DFT results

PBEsol+SOC run on fluorite-type lanthanum dihydride (#225), started as I4/mmm finished: density of states within about 0.2 eV of the Fermi level = 0.318 states/eV per atom, mean Fermi velocity = 5.073 10⁵ m/s